Li₂NaS₂Se₂Ta (Fmm2, No. 42)
functional: PET-MAD-S 1.6 (machine-learned potential)
isotropic shear modulus μ (Hill approximation): 8.40 GPa
E_VRH: 22.71 GPa
isotropic Poisson ratio (VRH): 0.352
vL (polycrystal): 3.170 km s⁻¹
transverse acoustic velocity vT in polycrystalline form: 1.515 km s⁻¹
θD from the mean sound velocity: 173.6 K

As₂S₂Se (R3̄m, No. 166)
functional: r2SCAN+D3(BJ)
remark: doubtful
CBM effective mass: 0.19 mₑ